DFT results

Sb3N5 (C2/c) by vdW-DF2 → volume 19 Å³/atom
Lu₄Sc₂CoO₁₂ (P1) by r2SCAN+rVV10 → magnetic moment 0.2 μB/atom
Hf₄Ni₄BiSb₃ (Pmm2) by r2SCAN+D3(BJ) → density 10.14 g/cm³, mean distance to the nearest neighbour 2.563 Å
RuN2 (Pnnm) by TPSS → calculated band gap 0.0 eV
Sn₃Si₄C₅ (P3m1) by MACE-MPA-0 (machine-learned potential) → volume 15 Å³/atom
GaAl₃BP₅ (R3m), (101̄0) plane strained biaxially by +0.5% by r2SCAN meta-GGA → lattice constant c 46.52 Å, density 2.783 g/cm³, mean distance to the nearest neighbour 2.247 Å, shortest distance from B to its first shell of neighbours 1.976 Å, longest distance from B to its first shell of neighbours 1.976 Å, strain normal to the (10-10) plane -0.324 %
NbVSe₄ (Pm), lattice fixed to that of NbMoSe₄ by r2SCAN meta-GGA → magnetic moment 0.3 μB/atom
Co₃PtNi₂ (P2/m), +1.5% [010] uniaxial strain by r2SCAN meta-GGA → density of states within about 0.2 eV of the Fermi level 0.764 states/eV per atom, spin polarisation near the Fermi level -63.50 %, largest spin moment on one atom 2.068 μB, energy relative to the unstrained cell 2.935 meV/atom, uniaxial stress, positive in tension 5.090 GPa